Simulation summary

ordered Hf₀.₈Ti₀.₂C in Immm (+0.8% biaxial strain in the (100) plane) was studied in DFT-PBEsol, where its density of states within about 0.2 eV of the Fermi energy equals 0.146 states/eV per atom, its elastic strain energy equals 2.420 meV atom⁻¹ and its mean in-plane stress (negative in compression) equals 4.432 GPa.
AgPO₃ (silver(I) metaphosphate) in R3m was studied in DFT-PBE (remark: without LO-TO splitting), where its highest phonon wavenumber at q = 0 (without LO–TO splitting) equals 1178 cm⁻¹.
YSc4N5 in R-3m (-3% biaxial strain in the (0001) plane) was studied in PET-OMAD-S (machine-learned potential), where its average volume per atom equals 11.2 Å³/atom.
the cobalt zinc oxide CoZn₅O₆ in P3m1 (-1% biaxial strain in the (0001) plane) was studied in DFT-PBE, where its calculated E_gap equals 0.00 eV.